{"compound": "tetragonal CsInCl₃ (cesium indium chloride)", "space_group": "I4/m, tetragonal", "method": "r2SCAN0", "lattice parameter along the a axis [Å]": 17.075, "c lattice constant [Å]": 11.089}